AuGeAs<sub>2</sub> (space group C2/m), 10 GPa; BLYP; density of states within about 0.2 eV of the Fermi level 0.355 states/eV per atom; mean Fermi velocity 9.208 10⁵ m/s
Ag (space group Fm-3m), -1.5% biaxial strain in the (111) plane; LAK; density of states within about 0.2 eV of the Fermi level 0.271 states/eV per atom; mean Fermi velocity 14.49 10⁵ m/s; Drude plasma energy (mean over directions) 9.025 eV; Drude plasma energy (in the basal plane) 9.063 eV; Drude plasma energy (along c) 8.948 eV; resistivity times mean free path, ρλ (mean over directions) 9.006 10⁻¹⁶ Ω m² [observed: unstrained Ag (Fm-3m): plasma energy = 9.2 eV (optical constants), plasma energy = 9.2 eV (Drude fit with constant interband permittivity), plasma energy = 9 eV (approximate, Drude plasma energy)]
TiCu<sub>2</sub>Na<sub>2</sub>Te<sub>4</sub> (space group C2/m); PBEsol; density of states within about 0.2 eV of the Fermi level 0.304 states/eV per atom; shear modulus (Hill average) 13.49 GPa; Young's modulus (Hill average) 36.05 GPa; Poisson's ratio (Hill average) 0.337; longitudinal speed of sound in a polycrystal 3.109 km/s; transverse speed of sound in a polycrystal 1.543 km/s
Cd<sub>3</sub>HgS<sub>2</sub>Se<sub>2</sub> (space group R3m); HSE06; density of states within about 0.2 eV of the Fermi level 0.089 states/eV per atom